compound & system & method & remark & result \\
\hline
SiO2(101) surface (α-cristobalite) bearing 4.9 OH/nm² as single silanols & reaction O-Zr(NMe2)3* → O-Zr(NMe2)(NMeCH2)* + HNMe2 (hydrogen transfer between ligands; following O-H* + Zr(NMe2)4 → O-Zr(NMe2)3* + HNMe2; the grafted Zr is bonded to one O and one OH of the surface), 1.63 nm² cell & transition-state theory on HSE06-D3(BJ)//r2SCAN+rVV10 & not checked against measurements; a lower path may exist & base-10 logarithm of the barrier-crossing rate constant in s⁻¹ at 100 °C -4.2; base-10 logarithm of the barrier-crossing rate constant in s⁻¹ at 200 °C -0.7; base-10 logarithm of the barrier-crossing rate constant in s⁻¹ at 300 °C 1.6; base-10 logarithm of the barrier-crossing rate constant in s⁻¹ at 400 °C 3.2 \\
otherwise H-covered Si0.5Ge0.5(001)-2×1, strained to the lattice of Si (−2.0%) & reaction SiH2Cl2(g) → SiH2Cl* + Cl* (dissociative adsorption) at the two atoms of one dimer (bare Ge and bare Ge), 2.36 nm² cell & transition-state theory on r2SCAN+rVV10 & this method missed its lab check on barriers; one random arrangement of the alloy & log10 k_ads→TS (k in s⁻¹) at 800 °C 10.1; log10 k_ads→TS (k in s⁻¹) at 1000 °C 10.4 \\
H-terminated Si(001)-(2×1) stepped surface whose SB step edges are rebonded & reaction Si2H6(g) + H* → Si2H5* + H2(g) (exchange with a surface group; the molecule's Si atom gives one of its own H atoms to the leaving group, and takes the surface's) at a surface Si atom that is rebonded to a step, 4.73 nm² cell & transition-state theory on HSE06-D3(BJ)//r2SCAN+rVV10 & not checked against measurements & log10 k_ads→TS (k in s⁻¹) at 800 °C 3.8; log10 k_ads→TS (k in s⁻¹) at 1000 °C 5.4 \\
Cu(111) with 4.6 Br per nm² on its terrace & etch step *CuBr + *Br → CuBr2(g) (the Cu is an adatom, and takes Br from the terrace), 0.88 nm² cell & transition-state theory on rev-vdW-DF2//r2SCAN+rVV10 & not checked against measurements; the products lie above the transition state; the saddle may be that of another motion & log10 of the first-order rate constant k (s⁻¹) for crossing the barrier at 25 °C 11.1; log10 of the first-order rate constant k (s⁻¹) for crossing the barrier at 250 °C 11.7; log10 of the first-order rate constant k (s⁻¹) for crossing the barrier at 600 °C 12.1 \\
fluorinated w-ZnO(10-10) (11.9 F/nm²) & ligand transfer F* + SiCl(CH3)3 → Cl* + SiF(CH3)3, which hands Cl to a top Zn atom (originally bonded to 4 F and 1 O), 1.34 nm² cell & transition-state theory on ωB97M-V//r2SCAN+rVV10 & r2SCAN+rVV10 missed its lab check on barriers; the surface is metastable, as it has a lower form & log10 k_ads→TS (s⁻¹) at 150 °C, adsorbed state as reactant 4.7; log10 k_ads→TS (s⁻¹) at 250 °C, adsorbed state as reactant 6.2; log10 k_ads→TS (s⁻¹) at 350 °C, adsorbed state as reactant 7.2 \\
β-Si3N4(0001) with 6.0 NH2 and 6.0 NH per nm² & reaction N-H* + MgCp2 → N-Mg(C5H5)* + CpH (first ligand exchange), 1.50 nm² cell & transition-state theory on rev-vdW-DF2//r2SCAN+rVV10 & r2SCAN+rVV10 missed its lab check on barriers; a higher saddle may lie on the way & log10 k_ads→TS (k in s⁻¹) at 100 °C -3.0; log10 k_ads→TS (k in s⁻¹) at 200 °C 0.3; log10 k_ads→TS (k in s⁻¹) at 300 °C 2.4; log10 k_ads→TS (k in s⁻¹) at 400 °C 3.9 \\
H-terminated Si(001)-(2×1) with nonrebonded SB steps & reaction Cl(g) + H* → HCl(g) (abstraction by a radical) at a surface Si atom at a step's edge, 4.73 nm² cell & transition-state theory on HSE06-D3(BJ)//r2SCAN+rVV10 & r2SCAN+rVV10 missed its lab check on barriers; a barrierless path may exist; an electron probably moves on adsorption; other bonds change too; the surface has already gained unpaired spins & log10 k_ads→TS (k in s⁻¹) at 400 °C 6.0; log10 k_ads→TS (k in s⁻¹) at 600 °C 7.9; log10 k_ads→TS (k in s⁻¹) at 800 °C 9.1; log10 k_ads→TS (k in s⁻¹) at 1000 °C 9.9 \\
clean Si(001)-2×1, with its top layer of Sb & reaction Sn (adatom) + Sb (top layer) → Sn (top layer) + Sb (adatom) (an adatom's exchange into the top layer), 2.36 nm² cell & transition-state theory on RPBE//r2SCAN+rVV10 & not checked against measurements; a spin crossing wasn't calculated; the path was followed in a higher electronic state & base-10 logarithm of the barrier-crossing rate constant in s⁻¹ at 400 °C 5.0; base-10 logarithm of the barrier-crossing rate constant in s⁻¹ at 600 °C 6.7; base-10 logarithm of the barrier-crossing rate constant in s⁻¹ at 800 °C 7.8; base-10 logarithm of the barrier-crossing rate constant in s⁻¹ at 1000 °C 8.5 \\
Mo(110) + 0.9 F nm⁻² (terrace) & etch step *MoOF2 + *F → MoOF3(g) (the Mo is an adatom, and takes F from the terrace), 1.12 nm² cell & transition-state theory on RPBE//r2SCAN+rVV10 & not checked against measurements; the products lie above the transition state & log10 of the first-order rate constant k (s⁻¹) for crossing the barrier at 25 °C 5.1; log10 of the first-order rate constant k (s⁻¹) for crossing the barrier at 250 °C 8.3; log10 of the first-order rate constant k (s⁻¹) for crossing the barrier at 600 °C 9.9 \\
otherwise hydrogen-covered (000-1) face of 4H-SiC with bilayer steps & reaction SiH3* + H* → SiH2* + H2(g) (elimination from an adsorbed fragment; the group's H leaves with the other site's H, and its Si atom bonds to that site) at an atom of a step's edge and a top atom bonded to it (Si-SiH3 and C-H), 2.62 nm² cell & transition-state theory on r2SCAN+rVV10 & not checked against measurements & base-10 logarithm of the barrier-crossing rate constant in s⁻¹ at 1100 °C -0.4; base-10 logarithm of the barrier-crossing rate constant in s⁻¹ at 1350 °C 1.7; base-10 logarithm of the barrier-crossing rate constant in s⁻¹ at 1600 °C 3.2 \\